Calculated properties

crystal; case; functional; remark; result
amorphous InGaZnO_x (In/Ga/Zn molar ratio 2/1/3); "In atom (bonded to 6 O; to 5 O without the defect; 3.64 Å from the defect) at interstitial H (charge -1; as H on metal; nearest metals Zn at 1.7 Å, Zn at 1.9 Å, Zn at 2.5 Å, Zn at 2.8 Å and Zn at 3.1 Å)"; LAK on r2SCAN geometries; "such values missed their lab check, which had only other elements; a learned potential made the glass; usually not the lowest form at this charge; includes a lasting rearrangement of the glass"; quadrupole coupling C_Q of ¹¹⁵In 228 MHz
SiH(GeH3)2–OH + H3O⁺(aq) (Si–O acid hydrolysis, SiGe cluster model); associative attack at 1 molar etchant, with 3 more water molecules included explicitly; ωB97M-V/SMD//B3LYP-D4; "this method missed its lab check; probably too high, as the hydronium must stay beside the bond"; "Gibbs energy barrier at 25 °C (largest rise from the reactants or any minimum reached first) 54.3 kJ/mol; log10 of the Eyring rate per bond in s⁻¹ (25 °C, 1 mol/L of etchant) 3.3; log10 of the second-order Eyring rate constant per bond in L mol⁻¹ s⁻¹ (25 °C, dilute limit) 3.3"